RPA@PBEsol predicts that V2NbMo (P4/mmm) (remark: doubtful: it includes the strain energy of another functional's geometry) has an energy of formation of -0.02 eV per atom.
GGA-PBEsol predicts that Zn₃Se₂Te (C222) has an energy of formation of -0.56 eV per atom.
GGA-PBEsol gives MgMoO4 (I41/a) an energy of formation of -2.28 eV per atom. Experiment gives MgMoO4 (C2/m) a formation enthalpy of -329.9 kcal/mol (298 K).
WC predicts that Sb₃Ga₂N₄As (R3m) (remark: doubtful: it relaxed to a cell whose proportions differ from the given one's by over 8%) has an energy of formation of 0.21 eV per atom.
GGA-PBEsol gives Ti2MoGa (Fm-3m) an energy of formation of -0.36 eV per atom.
MACE-MPA-0 (machine-learned potential) gives BaMn₂PbGe (Cmcm) (remark: not the ground state) an energy of formation of -0.11 eV per atom.
AM05 gives InTlSe₂ (R3m) an energy of formation of -0.42 eV per atom.
GGA-PBEsol gives Mg₃ZnSi₄As₈ (P1) an energy of formation of -0.25 eV per atom.
mBEEF gives Hf₄AuSiC₂ (P6̄m2) an energy of formation of -0.82 eV per atom.
BEEF-vdW gives YAuSTe (R-3m) an energy of formation of -1.10 eV per atom.
r²SCAN+D3(BJ)-ATM gives BaAu₂SiS₃Se (P1) (remark: doubtful: it includes the strain energy of another functional's geometry) an energy of formation of -1.00 eV per atom.
vdW-DF-cx predicts that Mn2GeS4 (I-42m) (remark: doubtful: it includes the strain energy of another functional's geometry) has an energy of formation of -0.53 eV per atom.